Calculated properties

vdW-DF2 run on hcp Ho (P63/mmc) (remark: 4f moments left out) finished: spin moment per Ho atom = 0.00 μB; vs measured: ordered moment 9.5 μB (hexagonal, for Ho, neutron diffraction)